Computed values

r2SCAN molecular dynamics gives one impact of a neutral 25 eV Ne atom on clean Si(100)-p(2×2) with buckled dimers (launched straight down at a 0 K slab, toward a spot 0.1 Å from the highest Si atom, on a line 0.10 Å from a top Si and 1.82 Å from another Si 1.4 Å below the top, depths counted down from the highest host atom, negative values lying above it) (remark: one trajectory, not a mean) a slab kinetic energy at 52.3 fs of 14.82 eV, a slab kinetic energy at 93.6 fs of 7.66 eV and a slab kinetic energy at 513.4 fs of 4.69 eV.
r2SCAN molecular dynamics gives one impact of a neutral 25 eV Ne atom on bare W(110) (incident along the normal, aimed at a point 0.1 Å from the highest W atom, on a line that passes 0.10 Å from W at the top and 1.48 Å from W 2.1 Å below the top, slab at 0 K, depths below the host's highest atom, negative above it) (remark: one trajectory, not a mean) a slab kinetic energy at 27.3 fs of 7.40 eV, a slab kinetic energy at 32.4 fs of 6.79 eV, a slab kinetic energy at 37.4 fs of 5.84 eV, a slab kinetic energy at 81.2 fs of 3.43 eV and a slab kinetic energy at 123.2 fs of 2.68 eV.
r2SCAN molecular dynamics gives one impact of a neutral 50 eV Ar atom on F-bearing amorphous SiO₂, rearranged (incident at 30° from the normal, on a line that passes 1.22 Å from F at the top and 0.88 Å from O 3.1 Å below the top, slab at 0 K, depths below the host's highest atom, negative above it) (remark: one trajectory, not a mean; a learned potential made the glass) a slab kinetic energy at 27.7 fs of 7.58 eV, a slab kinetic energy at 32.4 fs of 5.57 eV, a slab kinetic energy at 49.6 fs of 8.79 eV, a slab kinetic energy at 53.8 fs of 13.85 eV, a slab kinetic energy at 90.7 fs of 14.31 eV and a slab kinetic energy at 127.4 fs of 17.97 eV.